Computed values

CoFe₂Ni₂Pd(100) surface (C2/m), film 15.1 angstroms in thickness / EAM (force field) / surface formation energy: 1.81 J/m²
CGeSi(010) surface (Cm), film 8.3 angstroms in thickness / r2SCAN (remark: doubtful: the cell may not be fully relaxed) / N(E) within ~0.2 eV of EF: 0.318 states/eV per atom
CaMgP₂Se₆, neutral Se vacancy (V_Se) in a sheet, simulation box of 30 atoms / HSE06 (remark: doubtful) / CBM depth below vacuum: 3.74 eV
CuPt₂Si₂Sr(10-10) surface (P-3m1), film 14.4 angstroms in thickness / r2SCAN / WF: 4.37 eV
CHf₆N₇Zr₂ (Pmmm), neutral Hf vacancy (V_Hf) (site 1 of 4), 32-atom simulation cell, with respect to the elemental phases / r²SCAN+SOC (remark: doubtful: it includes the strain energy of another functional's geometry) / E_f: 2.12 eV
Bi₂MgO₆ (P4₂/mnm), Zn-for-Bi substitution (Zn_Bi), 1 out of 8 / r2SCAN / unit cell dimension a: 4.829 Å / c: 9.692 Å / mean dopant–neighbour distance over the 6 closest atoms: 2.034 Å / volume change per atom: -1.264 %
Al₃Ca₃Ge₂Zn (P-62m), neutral Al-on-Ge antisite (Al_Ge), 27-atom simulation cell, with respect to the elemental phases / PBEsol / E_f: 1.12 eV
AlMg₃Sr₄(110) surface (P4/mmm), film 8.6 angstroms in thickness / PBEsol (remark: doubtful) / N(E) within ~0.2 eV of EF: 1.101 states/eV per atom